Calculated properties

crystal	system	method	remark	energy required to desorb the volatile reaction product [eV]
SiO$_2$(0001) (α-quartz, 9.7 geminal SiOH/nm²)	etch step (*O)SiF3 + NH3(g) → *OH + SiF3(NH2)(g) (NH3 breaking the last Si-O back bond; once the site has reacted with 1 HF), 1.44 nm² cell	HSE06-D3(BJ)//r2SCAN+rVV10 with a CCSD(T) cluster correction	not checked against measurements; a better way to the gas may need less	0.81